r²SCAN+rVV10 predicts that Pt2Au3GeTe12 (P2/m) has a density of 9.11 g/cm³, an energy above competing phases of 26 meV/atom, a cohesive energy of 3.38 eV/atom and a states at Fermi level of 0.45 per eV per atom. r2SCAN predicts that I2 Mn10 Pd33 Rh1 (Amm2, #38) has a density of 10.08 g/cm³, an energy above competing phases of 32 meV/atom, a cohesive energy of 4.13 eV/atom and a states at Fermi level of 0.78 per eV per atom.